First-principles data

When the gas-phase reaction HfCl4 + HOSiH2OSiH2OH → Hf(OSiH2OSiH2OH)Cl3 + HCl (second reactant: a molecular model of a pair of neighbouring silanols; surface modeled: silica) is calculated with ωB97M-V//ωB97X-D3(BJ) (remark: not checked against measurements; the saddle lies below the separated products; a proton relay through the neighboring OH wasn't searched, and can be far lower; another of the model's groups binds in the highest saddle, which may lie too low), the 298 K activation enthalpy for the singlet channel measured from the separated-reactant asymptote is -68.1 kJ mol⁻¹. We ran ωB97X-D3(BJ) on an intermediate in the gas-phase addition of BH<sub>3</sub> to MoOCl<sub>4</sub> to form MoH(BH<sub>2</sub>O)Cl<sub>4</sub> (2S+1 = 1, both reactant-side and product-side bonds present) and found that its entropy difference ΔS vs. free reactants (298 K, 1 bar) is -152.2 J/(mol K), its length of the extra molybdenum-boron bond connecting the two reaction partners is 2.42 Å, its Mayer bond order of the extra molybdenum–boron bond connecting the two reactant fragments is 0.28 and its net Hirshfeld charge on the first reactant moiety is 0.14 e. We ran HSE06 on interstitial H near the interface of amorphous Hf0.5Zr0.5O2 on amorphous SiO2 (4.5 Å into the amorphous Hf0.5Zr0.5O2 from interface 1, bonded to 1 O at charge +2, bonded to 1 Hf + 1 Zr at charge -2) (remark: one site in one model; the H stays a proton, with its electrons on the stack's own atoms; this method missed its lab check) and found that its isotropic 91Zr hyperfine splitting constant of the atom bearing the most spin density, in the 0 charge state is 51.6 MHz. We ran r²SCAN+rVV10 on the etch step H(g) → H (on its neighbour Si), with the surface's Si-Si parted (the first reaction of H• near the Si-Si back bond of (*Si)2(*SiCl)SiCl) on Si(100)-(2×1) surface with every surface dimer terminated by one Cl per atom (periodic surface cell, 1.18 nm² in area) (remark: the saddle may be that of another motion) and found that its Si-H separation at the saddle point (bond formed in the reaction) is 4.19 Å and its lower limit of the imaginary vibrational frequency at the transition state is 170 cm-1. We ran optB88-vdW//rev-vdW-DF2 on NbHCp adsorbed on Si-terminated NbSi2(10-12) (remark: the same calculation in rev-vdW-DF2 missed its lab check) and found that its ΔE<sub>f</sub> (vs. Nb(s), CH<sub>4</sub>(g), H<sub>2</sub>(g)) is 2.93 eV. We ran ωB97M-V//PBE0-D3(BJ) on the gas-phase reaction Nb(NtBu)(NEt2)3 → Nb(NtBu)(NHEt)(NEt2)2 + C2H4 (remark: not checked against measurements) and found that its enthalpy of activation, ΔH‡, at T = 298 K for one step is 268.6 kJ mol⁻¹, its single-step barrier height in Gibbs free energy at 298 K and 1 bar is 270 kJ mol⁻¹, its single-step barrier height in Gibbs free energy at 500 K and 1 bar is 270 kJ mol⁻¹ and its single-step barrier height in Gibbs free energy at 700 K and 1 bar is 270 kJ mol⁻¹. When Cu2As [P4/nmm] is calculated with r2SCAN, the lattice parameter a is 3.7798 Å and the lattice parameter c is 5.8661 Å. In experiments on it, a = 3.788, c = 5.942 Å (Cu2Sb type). We ran r2SCAN on an O atom (bonded to 1 Ga and 3 Zn; 2.97 Å from the defect) at an O vacancy (charge +2; the missing O was bonded to 1 In and 3 Zn; nearest metals Zn at 2.0 Å, Zn at 2.0 Å, Zn at 2.3 Å, In at 2.4 Å and In at 3.3 Å) in amorphous In-Ga-Zn-O (In:Ga:Zn = 1:1:2) (remark: not checked against measurements; a learned potential made the glass; includes a lasting rearrangement of the glass; without the cell's charged background, about 0.2 eV higher per unit of positive charge; with the core hole its sign may differ) and found that its initial-state contribution to the O 1s binding energy shift from the average over O atoms in the defect-free film is 0.63 eV and its change in the atom's initial-state O 1s binding energy on introducing the defect is 0.30 eV. When the elementary step SiH<sub>3</sub>OH* + * → SiH<sub>3</sub>* + OH* on Mo(321) is calculated with rev-vdW-DF2 (remark: it probably has a faster way to split), the transition-state O–Si bond length for the bond being broken is 2.41 Å, the modulus of the imaginary harmonic frequency of the transition structure on a rigid slab is 107 cm-1, the net adsorbate charge at the transition state from Bader analysis is -1.03 e and the ΔE<sub>ZPE</sub>‡ for the forward reaction is -0.04 eV. When interstitial molybdenum in alpha-tin monoxide is calculated with HSE06 (remark: an unsure finite-size correction; a lower state may be missing; less sure for a partly filled d or f shell; this method missed its lab check), the (+1/0) donor level above the valence band is 0.29 eV and the (+1/0) donor level below the conduction band is 0.05 eV. When the band of the antisymmetric C-H stretch of CH3 bonded to Si (6 modes per cell) at the reacting site after the step O-H* + SiMe3(NMe2) → O-SiMe3* + HNMe2 on Ge(100)-(2×1), with one OH and one H on each dimer, and every OH on the same side of the row (1.3 nm² cell) is calculated with PBEsol (remark: the product may have lower forms), the mean harmonic wavenumber weighted by IR intensity is 3032 cm-1. When conversion of adsorbed cyclic CCCCHCHCH into adsorbed CCHCHCHCC on Al<sub>3</sub>Ti(110) with Al termination is calculated with r²SCAN+rVV10//rev-vdW-DF2 (remark: the same calculation in rev-vdW-DF2 missed its lab check; the saddle has no imaginary mode on a rigid slab), the forward barrier E<sub>a</sub>,fwd, referenced to the adsorbed reactant is 1.25 eV. When randomly placed interstitial B atoms in cubic iridium (Ir) [Fm-3m] (defect-to-lattice-site ratio 5.8:100) is calculated with r²SCAN on PBEsol geometries, the rough proportion of the projected density of states (PDOS) at the Fermi energy due to iridium is 100 % and the rough proportion of the projected density of states (PDOS) at the Fermi energy due to boron is 0.0 %. When a vacancy of O next to a vacancy of O in bixbyite In2O3 [Ia-3] (net spin 1 μB at charge +3 and 0 μB at charge +2, in a metastable form at charge +3) is calculated with DD-r²SCAN (remark: one charge is never the lowest (negative U); the pair isn't bound at some charges), the mass-weighted structural difference ΔQ = (Σ m<sub>i</sub> ΔR_i²)^½ between charge states +3 and +2 is 3.09 amu^½ Å and the largest single-atom relaxation between charge states +3 and +2 is 0.24 Å. When the gas-phase dissociative ionization e⁻ + BEtCl2 → BCl2⁺ + C2H5 + 2 e⁻ is calculated with PBE0-D3(BJ)//ωB97X-D3(BJ) (remark: not checked against measurements), the thermochemical threshold at 0 K is 11.68 eV. We ran r2SCAN on an O atom (bonded to 2 In and 1 Ga; 2.74 Å from the defect) at an O vacancy (charge +2; the missing O was bonded to 2 Ga and 1 Zn; nearest metals Zn at 1.6 Å, Ga at 2.3 Å, Ga at 2.3 Å, Ga at 2.6 Å and Ga at 3.2 Å) in InGaZnO<sub>4</sub> with an amorphous structure (remark: not checked against measurements; a learned potential made the glass; without the cell's charged background, about 0.2 eV higher per unit of positive charge; with the core hole its sign may differ) and found that its initial-state contribution to the O 1s binding energy shift from the average over O atoms in the defect-free film is 0.19 eV and its change in the atom's initial-state O 1s binding energy on introducing the defect is 0.19 eV. When a •N=Si2 center near the Si<sub>3</sub>N<sub>4</sub> interface with polar Al<sub>0.25</sub>Ga<sub>0.75</sub>N surfaces (3.3 Å into the amorphous Si3N4 from interface 2, the N face, (000-1), of Al0.25Ga0.75N against Si3N4, total charge 0, reaction: N• + H2 → N-H + H) is calculated with r²SCAN+rVV10 (remark: one path at one site in one model; the released atom ends up bonded, not free; not checked against measurements), the energy of the reaction-path end point relative to the neutral dangling bond and H<sub>2</sub> at infinite separation is -0.84 eV and the energy of the separated products relative to the separated reactants is 0.37 eV. We ran RPBE//r²SCAN+rVV10 on the etch step *RuO3 + *F → RuO3F(g) (the Ru is an adatom, and takes F from the terrace) on Ru(0001) with 1.0 F/nm² on the terrace (periodic surface cell, 1.01 nm² in area) (remark: not checked against measurements; other bonds change too; the open-shell product is less sure) and found that its overall barrier height with desorption, max(E<sub>j</sub> − E<sub>i</sub>) for state j after state i is 3.72 eV. When Sb on Al's site in wurtzite AlN [P63mc] (neutral) is calculated with r2SCAN, the nearest-neighbor Sb–N distance (3 N atoms) is 2.09 Å, the stretching force constant between antimony and each of its 3 nearest nitrogen atoms is 10.9 eV/Å², the Sb–N distance (4th nearest N atom) is 2.62 Å and the bond-stretching force constant k between Sb and its 4th closest N atom is 0.7 eV/Å². When the rupture of the Si–N linkage of Si(NH<sub>2</sub>)<sub>3</sub>–N(SiH<sub>3</sub>)<sub>2</sub> (a molecular model of silicon nitride) by HF and H<sub>3</sub>O⁺ acting together in water (associative reaction path, 1 M etchant as a preformed complex, 3 added explicit waters) is calculated with DLPNO-CCSD(T)/CBS//B3LYP-D4 plus ωB97M-V/SMD solvation (remark: this method missed its lab check), the G(reactant complex) − G(separated reactants) at 25 °C is -20.3 kJ mol⁻¹, the Gibbs free energy of the first transition state (Si-O bond formation) relative to the separated reactants at 25 °C is -19.6 kJ mol⁻¹, the ΔG(INT1, adduct) at 25 °C relative to separated reactants is -36.2 kJ mol⁻¹, the Gibbs free energy of the second intermediate (adduct) relative to the separated reactants at 25 °C is -92.2 kJ mol⁻¹, the relative Gibbs energy of intermediate 3 (adduct, 25 °C, separated reactants = 0) is -84.6 kJ mol⁻¹ and the Gibbs free energy of TS4 (Si–F bond formation) relative to the separated reactants at 25 °C is -57.8 kJ mol⁻¹. We ran LAK + Boltzmann transport with a constant mean free path on orthorhombic CuBi [Pmma] (geometry optimized at the r²SCAN level, axis convention b < a < c) (remark: the same calculation in r2SCAN missed its lab check; without dispersion, so weakly bound layers or chains may lie too far apart; so anisotropic that a polycrystal's value can lie far from the mean) and found that its ordinary low-field Hall coefficient R<sub>H</sub> for B ∥ a at 295 K (negative for electrons) is 3.29 ×10⁻¹⁰ m³/C, its weak-field ordinary Hall coefficient at 295 K with the magnetic field along the b axis is -7.07 ×10⁻¹⁰ m³/C, its ordinary weak-field Hall coefficient at 295 K with the field along the c axis (negative for electron-like carriers) is 1.35 ×10⁻¹⁰ m³/C and its low-field ordinary Hall constant at 295 K, averaged over field directions (positive if hole-like) is -0.811 ×10⁻¹⁰ m³/C. When the N-O pair (interstitial N and interstitial O) in cubic copper (Cu) [Fm-3m] (3.71 Å pair in a 108-site cell, first shells of 6 Cu for N and 6 Cu for O, 1 host atom common to both) is calculated with RPBE on rescaled r²SCAN geometries (remark: not checked against measurements), the binding energy of the complex (positive if association is favoured) is 0.078 eV. When MoCl<sub>5</sub> adsorbed on the clean Co(0001) surface (coverage 1.19 per nm², reacted: split into MoCl4 (on Co) and Cl (on Co), 1 Mo-Cl bond opened) is calculated with r²SCAN+rVV10 (remark: this method missed its lab check; other products may be lower), the reactive adsorption energy from the gas (negative if exothermic) is -5.34 eV. We ran PBEsol ΔSCF on HSE06 geometries on a Si atom (bonded to 2 O at 1.63 to 1.77 Å with an angle of 102°; 3.3 Å from the defect's centre; 2.5 Å into the amorphous SiO2 from the interface) at interstitial Hf (charge +2; 1.0 Å into the amorphous SiO2 from the interface) in a stack of monoclinic-phase (001) HfO<sub>2</sub> on top of a-SiO<sub>2</sub> (remark: atoms' shifts narrowly missed their lab check; one small model of the interface; includes a wider rearrangement of the stack; atoms move off their sites; a final state kept from drawing electrons into an empty level; the frozen core made Si's shifts 12% too large in test molecules) and found that its Si 2p CLS vs. the same atom with the defect absent is -0.35 eV, its initial-state Si 2p binding energy shift relative to the same atom in the defect-free structure is -0.38 eV and its final-state relaxation contribution to the Si 2p BE shift vs. the same atom with no defect is 0.03 eV. When the reaction Si2* → 2 Si* on Ru/Si-terminated CsCl-type RuSi(110) is calculated with harmonic transition-state theory on rev-vdW-DF2 (remark: this method missed its lab check on barriers), the log10 k<sub>f</sub>(200 °C) in s⁻¹ is 4.9, the log10 k<sub>f</sub>(300 °C) in s⁻¹ is 6.3, the log10 k<sub>f</sub>(400 °C) in s⁻¹ is 7.3 and the log10 of the site-normalized backward rate constant in s⁻¹ at unit coverages, 300 °C is 8.4. We ran r2SCAN on H<sub>i</sub> diffusion in orthorhombic dinickel silicide (Ni<sub>2</sub>Si) [Pnma] (highest TS for 2D diffusion in the (100) plane, H coordination: 2 Ni + 2 Si) and found that its lower local-mode energy ħω_⊥ of hydrogen transverse to the path (frozen host) is 121 meV and its upper local-mode energy ħω_⊥ of hydrogen transverse to the path (frozen host) is 203 meV. We ran harmonic transition-state theory on optB88-vdW//rev-vdW-DF2 on breakdown of Rh(C<sub>2</sub>H<sub>5</sub>)F already adsorbed on Al/Rh-terminated RhAl(110) into RhF* and C<sub>2</sub>H<sub>5</sub>* (remark: the same calculation in rev-vdW-DF2 missed its lab check on barriers; further bonds break past the saddle) and found that its log10 k<sub>f</sub>(200 °C) in s⁻¹ is 4.3, its log10 k<sub>f</sub>(300 °C) in s⁻¹ is 5.8, its log10 k<sub>f</sub>(400 °C) in s⁻¹ is 6.9 and its log10 of the site-normalized backward rate constant in s⁻¹ at unit coverages, 300 °C is 11.4. When interstitial arsenic in alpha-aluminum oxide (in the lowest-lying minimum on its diffusion path) is calculated with HSE06 (remark: not checked against measurements), the lowest principal elastic dipole moment at charge -1 and E<sub>F</sub> = E<sub>v</sub> (positive sign: defect expands the lattice) is 21.1 eV, the intermediate principal component of the defect elastic dipole in charge state -1, Fermi energy at the valence-band maximum, positive for a defect that expands the host is 51.9 eV and the P<sub>1</sub> in the -1 charge state for E<sub>F</sub> = E<sub>v</sub> (elastic dipole principal values ordered P<sub>1</sub> ≥ P<sub>2</sub> ≥ P<sub>3</sub>, positive for dilatation of the crystal) is 59.7 eV. We ran r²SCAN-D4//ωB97X-D3(BJ) on gaseous Co(OMe) (name: methoxocobalt) (remark: a ground state's spin is unsure) and found that its relative electronic energy of the quintet state (triplet = 0) is 0.13 eV. When single Pt atom on suspended single-layer 1T-HfSe<sub>2</sub> with one V_Se in the top face is calculated with HSE06+rVV10 on r²SCAN+rVV10 geometries (remark: not checked against measurements; leaving the opening costs more), the through-sheet diffusion barrier from above, starting at the landing site is 2.08 eV and the bottom-to-top penetration barrier (E<sub>b</sub>) from the as-landed adsorbed state is 0.50 eV. When a nitrogen interstitial complexed with aluminum at the gallium position in α-gallium nitride (charge +2, spin 1/2, about C1 symmetry, nucleus: Ga with 4 N at 1.92 to 1.97 Å, 5.36 Å from the atom with the most spin) is calculated with DD-PBE0 on HSE06 geometries (remark: the isotropic part lacks core polarization), the ⁶⁹Ga isotropic hyperfine coupling is 8.51 MHz and the b(⁶⁹Ga) (axial hf term, A∥ = a + 2b) is 0.88 MHz. We ran PBEsol on Sn on W's site at the 1/2⟨111⟩ edge dislocation in W [Im-3m] (Burgers vector 1/2⟨111⟩, line along ⟨112⟩, glide plane (110), one defect per 7.7 Å of line) (remark: the same calculation in r2SCAN missed its lab check) and found that its defect–dislocation binding energy, positive for attraction is 1.61 eV.